DFT results

Calculations on NaCu2TaSe4 in P-42m with r2SCAN yield an ε∞ of 4.98.
With r2SCAN, we obtain for Li2HF in No. 26 an ε∞ of 2.28, a lowest optical phonon frequency at Γ of 128 cm^-1, a maximum zone-center phonon frequency with LO-TO splitting of 1141 cm^-1 and an average frequency of the IR-active modes of 433 cm^-1.
Calculations on wurtzite indium(III) arsenide with HSE06+D3 yield an ε∞ of 10.72, a lowest optical phonon frequency at Γ of 40 cm^-1 and a maximum zone-center phonon frequency with LO-TO splitting of 249 cm^-1. In experiments on InAs (phase not stated), the electronic permittivity is 12.3 (optical frequency).
With r2SCAN, we obtain for Na3SbAs2F18 in No. 148 an ε∞ of 1.87, a lowest optical phonon frequency at Γ of 46 cm^-1 and a maximum zone-center phonon frequency with LO-TO splitting of 743 cm^-1.
Calculations on NaKTeO4 in No. 26 with r2SCAN yield an ε∞ of 2.90, a lowest optical phonon frequency at Γ of 71 cm^-1, a maximum zone-center phonon frequency with LO-TO splitting of 804 cm^-1, a lowest polar phonon frequency of 130 cm^-1 and a Δn(0) of 1.69.
Calculations on Ga2Te3 in Cc with r2SCAN yield an ε∞ of 9.64, a lowest optical phonon frequency at Γ of 41 cm^-1 and a maximum zone-center phonon frequency with LO-TO splitting of 240 cm^-1.
With r2SCAN, we obtain for TaO3CN in No. 12 an ε∞ of 4.25.
Calculations on ZrCuBaRbO4 in No. 129 with r2SCAN yield an ε∞ of 4.25, a frequency of the lowest-lying optical mode of 74 cm^-1 and a maximum zone-center phonon frequency with LO-TO splitting of 790 cm^-1.
With r2SCAN, we obtain for Ti2ZrO6 in No. 122 an ε∞ of 5.87, a frequency of the lowest-lying optical mode of 61 cm^-1, a maximum zone-center phonon frequency with LO-TO splitting of 807 cm^-1, a maximum principal refractive index n_max of 2.54 and a largest principal value of Z*(Zr) of 6.89 e.
With HSE06, we obtain for SnMg2As2 in No. 164 an ε∞ of 18.61, a lowest optical phonon frequency at Γ of 33 cm^-1 and a maximum zone-center phonon frequency with LO-TO splitting of 281 cm^-1.
Calculations on Zr2GaLu3F20 in No. 5 with r2SCAN yield an ε∞ of 2.21, a lowest optical phonon frequency at Γ of 30 cm^-1 and a maximum zone-center phonon frequency with LO-TO splitting of 668 cm^-1.
With r2SCAN, we obtain for Al2YAsSe6 in No. 1 an ε∞ of 6.79.
Calculations on NaAlC2N4 in No. 12 with r2SCAN yield an ε∞ of 3.16.
Calculations on La2MgZrO6 in P21/c with r2SCAN yield an ε∞ of 4.39, a lowest optical phonon frequency at Γ of 87 cm^-1, a maximum zone-center phonon frequency with LO-TO splitting of 678 cm^-1 and an average frequency of the IR-active modes of 175 cm^-1.
Calculations on thallium tetrachloroaurate (TlAuCl4) in No. 12 with r2SCAN yield an ε∞ of 4.05.
Calculations on NbCsB2O6 in No. 31 with r2SCAN yield an ε∞ of 3.23, a lowest optical phonon frequency at Γ of 21 cm^-1, a maximum zone-center phonon frequency with LO-TO splitting of 1529 cm^-1 and an average frequency of the IR-active modes of 110 cm^-1.
Calculations on BiTl2KCl6 in No. 148 with r2SCAN yield an ε∞ of 3.31.
With r2SCAN, we obtain for rhombohedral KNbO3 in R3m an ε∞ of 4.87, a lowest optical phonon frequency at Γ of 185 cm^-1, a maximum zone-center phonon frequency with LO-TO splitting of 819 cm^-1 and an average frequency of the IR-active modes of 247 cm^-1. Experimentally, KNbO3 (Amm2) has an electronic permittivity of 4.69.
Calculations on ScCsO2 in No. 160 with PBEsol yield an ε∞ of 4.67, a lowest optical phonon frequency at Γ of 64 cm^-1, a maximum zone-center phonon frequency with LO-TO splitting of 557 cm^-1, a lattice contribution to the static permittivity of 20.6 and an average frequency of the IR-active modes of 199 cm^-1.
Calculations on sodium zirconium chloride (Na2ZrCl6) in No. 14 with r2SCAN yield an ε∞ of 2.90, a frequency of the lowest-lying optical mode of 34 cm^-1, a maximum zone-center phonon frequency with LO-TO splitting of 350 cm^-1 and a Na vibrational wavenumber (in phase with its own images) of 129 cm^-1.
Calculations on HfLiKTe3 in No. 11 with r2SCAN yield an ε∞ of 7.21, a frequency of the lowest-lying optical mode of 37 cm^-1, a maximum zone-center phonon frequency with LO-TO splitting of 367 cm^-1, a maximum principal refractive index n_max of 3.09 and a largest principal value of Z*(Hf) of 7.58 e.
Calculations on La4Bi2S9 in Pnma with r2SCAN yield an ε∞ of 8.56.
With r2SCAN, we obtain for SnCaF6 in No. 225 an ε∞ of 1.84.
With r2SCAN, we obtain for RbH in P63/mmc an ε∞ of 2.31, a lowest optical phonon frequency at Γ of 53 cm^-1, a maximum zone-center phonon frequency with LO-TO splitting of 731 cm^-1 and an average frequency of the IR-active modes of 474 cm^-1.
Calculations on ordered Sn0.5Si0.5 in No. 186 with HSE06+D3 yield an ε∞ of 12.67, a lowest optical phonon frequency at Γ of 50 cm^-1 and a maximum zone-center phonon frequency with LO-TO splitting of 371 cm^-1.
With r2SCAN, we obtain for TiZnHo2O6 in No. 26 an ε∞ of 4.24, a lowest optical phonon frequency at Γ of 68 cm^-1, a maximum zone-center phonon frequency with LO-TO splitting of 794 cm^-1 and an average frequency of the IR-active modes of 225 cm^-1.
Calculations on BeB2Se4 in No. 121 with r2SCAN yield an ε∞ of 7.18, a lowest optical phonon frequency at Γ of 147 cm^-1, a maximum zone-center phonon frequency with LO-TO splitting of 703 cm^-1 and a dielectric factor 1/ε∞ − 1/ε0 in the Fröhlich coupling of 0.0245.
With r2SCAN, we obtain for elpasolite cesium sodium yttrium chloride an ε∞ of 2.70.
With r2SCAN, we obtain for LiBe3AlS5 in P21 an ε∞ of 4.63, a lowest optical phonon frequency at Γ of 124 cm^-1, a maximum zone-center phonon frequency with LO-TO splitting of 645 cm^-1 and an average frequency of the IR-active modes of 459 cm^-1.
With r2SCAN, we obtain for ZrO5C4 in No. 83 an ε∞ of 3.53.
With r2SCAN, we obtain for TaRb3O4 in No. 8 an ε∞ of 2.49, a lowest optical phonon frequency at Γ of -71 cm^-1 and a maximum zone-center phonon frequency with LO-TO splitting of 850 cm^-1.
Calculations on lithium tetrafluoroberyllate (Li2BeF4) in No. 62 with r2SCAN yield an ε∞ of 1.66.